DFT results

transition-state theory on ωB97M-V//r2SCAN+rVV10 predicts that the reaction RuO2(OH)(μ-O)* + H2 → RuHO2(μ-O)* + H2O on methylated amorphous SiO2 (a model of SiOCH), with 2.8 Si-CH3 and 1.4 OH per nm², carrying the product of C-H* + RuO4 → C-(RuO4·H)* (1.45 nm² cell, gas at 10 Pa) (remark: not checked against measurements; one patch of a glass that a learned potential made; the slab may have a lower form; with estimated vibrations) has a lg(r_net / s⁻¹) per site, competing pathways excluded, T = 150 °C of -15.3, a lg(r_net / s⁻¹) per site, competing pathways excluded, T = 250 °C of -11.8, a lg(r_net / s⁻¹) per site, competing pathways excluded, T = 350 °C of -9.5 and a lg(r_net / s⁻¹) per site, competing pathways excluded, T = 450 °C of -7.8. transition-state theory on optB88-vdW//r2SCAN+rVV10 predicts that the reaction [S]* + Hf(NMe2)4 → NMe2* + [S]Hf(NMe2)3* (Hf(NMe2)4 = tetrakis(dimethylamido)hafnium) at a full inhibitor layer of benzenethiol (bound by PhSH → C6H5* + S* + ½ H2; 2.0 per nm²) on clean (110) facet of W (A = 1.48 nm², P = 10 Pa) (remark: not checked against measurements; an unconfirmed saddle; the product can fall back, so it assumes a further step that takes 1 s; with estimated vibrations) has a lg(r_net / s⁻¹) per site, competing pathways excluded, T = 150 °C of -15.6, a lg(r_net / s⁻¹) per site, competing pathways excluded, T = 250 °C of -16.3 and a lg(r_net / s⁻¹) per site, competing pathways excluded, T = 350 °C of -16.8. transition-state theory on ωB97M-V//r2SCAN+rVV10 predicts that the reaction Ru(tmm)(CO)3 → RuC7H6O3(NH2)* (in which the surface's Si-N bond parts, with what it took from the surface in brackets; Ru(tmm)(CO)3 = tricarbonyl(trimethylenemethane)ruthenium) on a-Si3N4 slab terminated by NH2 (4.3 nm⁻²) and NH (4.3 nm⁻²) (A = 1.16 nm², P = 10 Pa) (remark: r2SCAN+rVV10 missed its lab check on sticking probabilities; its edge-sharing tetrahedra may be unusually reactive; one patch of a glass that a learned potential made; the product can fall back, so it assumes a further step that takes 1 s; the slab has a lower form; with estimated vibrations) has a lg(r_net / s⁻¹) per site, competing pathways excluded, T = 150 °C of -15.2, a lg(r_net / s⁻¹) per site, competing pathways excluded, T = 250 °C of -12.7, a lg(r_net / s⁻¹) per site, competing pathways excluded, T = 350 °C of -11.3 and a lg(r_net / s⁻¹) per site, competing pathways excluded, T = 450 °C of -11.6. transition-state theory on optB88-vdW//r2SCAN+rVV10 predicts that the reaction HfCpCl3 → Hf(C5H5)Cl2* + Cl* (HfCpCl3 = trichloro(cyclopentadienyl)hafnium) at a full inhibitor layer of bis(dimethylamino)dimethylsilane (bound by SiMe2(NMe2)2 → SiC6H17N2* + ½ H2; 1.9 per nm²), less one molecule per cell, on bare Ru(0001) (1.57 nm² cell, gas at 10 Pa) (remark: not checked against measurements; the product can fall back, so it assumes a further step that takes 1 s; with estimated vibrations) has a lg(r_net / s⁻¹) per site, competing pathways excluded, T = 150 °C of 1.3, a lg(r_net / s⁻¹) per site, competing pathways excluded, T = 250 °C of 1.2 and a lg(r_net / s⁻¹) per site, competing pathways excluded, T = 350 °C of 1.0.